Calculated properties

a-HfO2 between two TaN(001) contacts (4.8 extra O/nm²), Ta atom (bonded to 5 N at 2.17 to 2.27 Å and 1 Ta at 2.85 Å; 2.1 Å from the defect's centre; 4.5 Å into the electrode from the electrode's other outer plane) at an N vacancy (4.4 Å into the electrode from the electrode's outer plane) in a stack by PBEsol ΔSCF on r2SCAN geometries (remark: atoms' shifts narrowly missed their lab check; one small model of the interface; the stack has a lower, rebuilt form) -> core-level Ta 4f binding-energy shift (relative to the same atom without the defect) -0.57 eV, initial-state part of the Ta 4f shift (relative to the same atom without the defect) -0.70 eV, final-state (screening) part of the Ta 4f shift (relative to the same atom without the defect) 0.13 eV
gaseous SnCp(OH), name: (cyclopentadienyl)(hydroxo)tin by binary-encounter-Bethe (BEB) theory on Hartree-Fock orbitals with an ωB97M-V threshold (remark: this method missed its lab check) -> peak total electron-impact ionization cross section 16.8 Å²